First-principles data

Crystal; System; Method; Remark; Result
amorphous InGaZnO₄ quenched at 270 K/ps; O atom (neighbours Ga at 1.93 Å (which has 5 O), Zn at 2.04 Å (4 O), In at 2.19 Å (6 O), In at 2.22 Å (6 O)), no defects, quench #4, broadening = 1 eV, energy calibrated to expt. ZnO peak; r2SCAN with half a core hole; "not checked against measurements; a learned potential made the glass"; "O K-edge absorption intensity at the top of peak 1 of 2 (as a cross section) 1.30 Mb; oxygen K-edge photoabsorption cross section at peak 2 of 2 1.09 Mb"
amorphous In-Ga-Zn oxide (In:Ga:Zn = 3:1:1); O atom (neighbours Ga at 1.87 Å (which has 5 O), In at 2.18 Å (5 O), In at 2.25 Å (6 O), In at 2.30 Å (5 O)), defect-free, quenched sample 3, 1 eV broadening, energy scale calibrated to ZnO's measured peak; r2SCAN with a full core hole; "not checked against measurements; a learned potential made the glass"; "O K-edge absorption intensity at the top of peak 1 of 3 (as a cross section) 1.13 Mb; oxygen K-edge photoabsorption cross section at peak 2 of 3 0.95 Mb; oxygen K-edge X-ray absorption cross section at peak 3 of 3 0.35 Mb"
amorphous indium zinc oxide with an atomic In:Zn ratio of 1:1; O atom (neighbours Zn at 1.91 Å (which has 4 O), Zn at 1.95 Å (4 O), In at 2.09 Å (6 O)), no defects, quench #2, broadening = 1 eV, energy calibrated to expt. ZnO peak; LAK with a full core hole on r2SCAN geometries; "not checked against measurements; a learned potential made the glass"; "O K-edge absorption intensity at the top of peak 1 of 3 (as a cross section) 0.84 Mb; oxygen K-edge photoabsorption cross section at peak 2 of 3 0.62 Mb; oxygen K-edge X-ray absorption cross section at peak 3 of 3 0.45 Mb"
amorphous Ga2O3; O atom (neighbours Ga at 1.84 Å (which has 4 O), Ga at 1.89 Å (4 O), Ga at 2.01 Å (6 O)), defect-free, quenched sample 3, 1 eV broadening, energy scale calibrated to ZnO's measured peak; LAK with a full core hole on r2SCAN geometries; "not checked against measurements; a learned potential made the glass"; "O K-edge absorption intensity at the top of peak 1 of 4 (as a cross section) 1.06 Mb; oxygen K-edge photoabsorption cross section at peak 2 of 4 0.93 Mb; oxygen K-edge X-ray absorption cross section at peak 3 of 4 0.85 Mb; O K-edge NEXAFS peak height (absolute cross section, 4th of 4 peaks) 0.36 Mb"
In₂O₃ in the amorphous state; O atom (neighbours In at 2.06 Å (which has 5 O), In at 2.17 Å (5 O), In at 2.23 Å (5 O), In at 2.45 Å (6 O)), no defects, quench #2, broadening = 1 eV, energy calibrated to expt. ZnO peak; LAK with a full core hole on r2SCAN geometries; "not checked against measurements; a learned potential made the glass"; "O K-edge absorption intensity at the top of peak 1 of 3 (as a cross section) 0.92 Mb; oxygen K-edge photoabsorption cross section at peak 2 of 3 1.06 Mb; oxygen K-edge X-ray absorption cross section at peak 3 of 3 0.35 Mb"
amorphous indium gallium oxide with an atomic In:Ga ratio of 3:1; O atom (neighbours Ga at 1.90 Å (which has 4 O), In at 2.24 Å (5 O), In at 2.24 Å (6 O), In at 2.30 Å (6 O)), no defects, quench #2, broadening = 1 eV, energy calibrated to expt. ZnO peak; r2SCAN with a full core hole; "not checked against measurements; a learned potential made the glass"; "O K-edge absorption intensity at the top of peak 1 of 2 (as a cross section) 1.42 Mb; oxygen K-edge photoabsorption cross section at peak 2 of 2 0.74 Mb"
amorphous In-Ga-Zn oxide (In:Ga:Zn = 1:2:1); "O atom (of a hydroxyl; neighbours Ga at 2.07 Å (which has 5 O), In at 2.23 Å (6 O), In at 2.25 Å (5 O); H at 0.978 Å; 0.98 Å from the defect) at interstitial H (charge +1; as a hydroxyl; nearest metals Ga at 2.5 Å, In at 2.7 Å, Zn at 2.7 Å, In at 2.9 Å and Ga at 2.9 Å), 1 eV broadening, energy scale calibrated to ZnO's measured peak"; LAK with a full core hole on r2SCAN geometries; "not checked against measurements; a learned potential made the glass"; "O K-edge absorption intensity at the top of peak 1 of 3 (as a cross section) 1.28 Mb; oxygen K-edge photoabsorption cross section at peak 2 of 3 1.07 Mb; oxygen K-edge X-ray absorption cross section at peak 3 of 3 0.48 Mb"
amorphous In-Ga-Zn oxide (In:Ga:Zn = 5:1:3); "O atom (neighbours Ga at 1.87 Å (which has 4 O), Zn at 1.88 Å (3 O), Zn at 1.91 Å (4 O); 2.86 Å from the defect) at an O vacancy (charge +2; the missing O was bonded to 2 In and 2 Zn; nearest metals In at 2.4 Å, Zn at 2.5 Å, Zn at 2.5 Å, In at 2.7 Å and Zn at 3.0 Å), 1 eV broadening, energy scale calibrated to ZnO's measured peak"; r2SCAN with half a core hole; "not checked against measurements; a learned potential made the glass"; "O K-edge absorption intensity at the top of peak 1 of 4 (as a cross section) 0.94 Mb; oxygen K-edge photoabsorption cross section at peak 2 of 4 1.08 Mb; oxygen K-edge X-ray absorption cross section at peak 3 of 4 0.78 Mb; O K-edge NEXAFS peak height (absolute cross section, 4th of 4 peaks) 0.56 Mb"
amorphous multicomponent oxide with In, Ga and Zn cations in a mole ratio of 4:1:1; "O atom (neighbours In at 2.09 Å (which has 5 O), In at 2.18 Å (5 O), In at 2.27 Å (5 O), In at 2.41 Å (5 O); 2.61 Å from the defect) at an O vacancy (charge 0; the missing O was bonded to 2 In and 1 Ga; nearest metals In at 1.6 Å, In at 1.8 Å, Ga at 2.8 Å, In at 3.2 Å and In at 3.9 Å), 1 eV broadening, energies calibrated against the measured ZnO peak"; r2SCAN with a full core hole; "not checked against measurements; a learned potential made the glass; includes a lasting rearrangement of the glass"; "O K-edge absorption intensity at the top of peak 1 of 4 (as a cross section) 1.10 Mb; oxygen K-edge photoabsorption cross section at peak 2 of 4 0.87 Mb; oxygen K-edge X-ray absorption cross section at peak 3 of 4 0.36 Mb; O K-edge NEXAFS peak height (absolute cross section, 4th of 4 peaks) 0.45 Mb"
amorphous indium gallium oxide with an atomic In:Ga ratio of 1:1; mean spectrum of 8 random O atoms, no defects, quench #1, broadening = 1 eV, energy calibrated to expt. ZnO peak; r2SCAN with half a core hole; "not checked against measurements; a learned potential made the glass"; "O K-edge absorption intensity at the top of peak 1 of 2 (as a cross section) 0.90 Mb; oxygen K-edge photoabsorption cross section at peak 2 of 2 0.86 Mb"
amorphous indium zinc oxide with an atomic In:Zn ratio of 1:3; "O atom (neighbours Zn at 1.95 Å (which has 4 O), Zn at 2.01 Å (4 O), Zn at 2.01 Å (3 O), In at 2.08 Å (5 O); 2.77 Å from the defect) at an O vacancy (charge 0; the missing O was bonded to 1 In and 3 Zn; nearest metals Zn at 1.6 Å, Zn at 1.8 Å, In at 1.9 Å, Zn at 3.1 Å and Zn at 3.2 Å), 1 eV broadening, energies calibrated against the measured ZnO peak"; r2SCAN with a full core hole; "not checked against measurements; a learned potential made the glass; it may ionize in a larger cell"; "O K-edge absorption intensity at the top of peak 1 of 4 (as a cross section) 0.87 Mb; oxygen K-edge photoabsorption cross section at peak 2 of 4 0.92 Mb; oxygen K-edge X-ray absorption cross section at peak 3 of 4 0.44 Mb; O K-edge NEXAFS peak height (absolute cross section, 4th of 4 peaks) 0.51 Mb"
amorphous multicomponent oxide with In, Ga and Zn cations in a mole ratio of 5:1:6; O atom (neighbours Ga at 1.83 Å (which has 4 O), Zn at 1.96 Å (4 O), In at 2.04 Å (5 O)), no defects, quench #1, broadening = 1 eV, energy calibrated to expt. ZnO peak; LAK with a full core hole on r2SCAN geometries; "not checked against measurements; a learned potential made the glass"; "O K-edge absorption intensity at the top of peak 1 of 2 (as a cross section) 0.67 Mb; oxygen K-edge photoabsorption cross section at peak 2 of 2 1.28 Mb"
amorphous multicomponent oxide with In, Ga and Zn cations in a mole ratio of 3:1:2; "O atom (of a hydroxyl; neighbours Zn at 1.97 Å (which has 5 O), In at 2.31 Å (5 O), In at 2.34 Å (5 O); H at 0.998 Å; 1.0 Å from the defect) at interstitial H (charge +1; as a hydroxyl; nearest metals Zn at 2.3 Å, Zn at 2.3 Å, In at 2.6 Å, In at 2.9 Å and In at 3.0 Å), 1 eV broadening, energies calibrated against the measured ZnO peak"; r2SCAN with half a core hole; "not checked against measurements; a learned potential made the glass"; "O K-edge absorption intensity at the top of peak 1 of 4 (as a cross section) 0.86 Mb; oxygen K-edge photoabsorption cross section at peak 2 of 4 1.11 Mb; oxygen K-edge X-ray absorption cross section at peak 3 of 4 1.26 Mb; O K-edge NEXAFS peak height (absolute cross section, 4th of 4 peaks) 0.43 Mb"
amorphous multicomponent oxide with In, Ga and Zn cations in a mole ratio of 1:1:2; O atom (neighbours Zn at 1.97 Å (which has 4 O), Zn at 2.00 Å (4 O), Zn at 2.01 Å (4 O), Zn at 2.03 Å (4 O)), no defects, quench #3, broadening = 1 eV, energy calibrated to expt. ZnO peak; r2SCAN with a full core hole; "not checked against measurements; a learned potential made the glass"; "O K-edge absorption intensity at the top of peak 1 of 2 (as a cross section) 1.31 Mb; oxygen K-edge photoabsorption cross section at peak 2 of 2 0.51 Mb"
amorphous multicomponent oxide with In, Ga and Zn cations in a mole ratio of 4:2:3; "O atom (of a hydroxyl; neighbours Zn at 2.09 Å (which has 5 O), In at 2.18 Å (6 O), In at 2.34 Å (6 O); H at 0.994 Å; 0.99 Å from the defect) at interstitial H (charge +1; as a hydroxyl; nearest metals Zn at 2.3 Å, In at 2.6 Å, In at 2.6 Å, Zn at 2.6 Å and In at 3.0 Å), 1 eV broadening, energies calibrated against the measured ZnO peak"; r2SCAN with a full core hole; "not checked against measurements; a learned potential made the glass; the structure isn't a minimum in HSE06; includes a lasting rearrangement of the glass"; "O K-edge absorption intensity at the top of peak 1 of 2 (as a cross section) 1.02 Mb; oxygen K-edge photoabsorption cross section at peak 2 of 2 1.16 Mb"
amorphous multicomponent oxide with In, Ga and Zn cations in a mole ratio of 2:1:1; "O atom (neighbours Zn at 1.95 Å (which has 4 O), Zn at 2.01 Å (4 O), In at 2.04 Å (4 O), Zn at 2.34 Å (5 O); 3.06 Å from the defect) at an O vacancy (charge 0; the missing O was bonded to 3 In and 1 Zn; nearest metals Zn at 1.7 Å, In at 2.1 Å, In at 2.1 Å, In at 2.6 Å and In at 3.5 Å), 1 eV broadening, energies calibrated against the measured ZnO peak"; r2SCAN with half a core hole; "not checked against measurements; a learned potential made the glass"; "O K-edge absorption intensity at the top of peak 1 of 3 (as a cross section) 1.12 Mb; oxygen K-edge photoabsorption cross section at peak 2 of 3 0.87 Mb; oxygen K-edge X-ray absorption cross section at peak 3 of 3 0.76 Mb"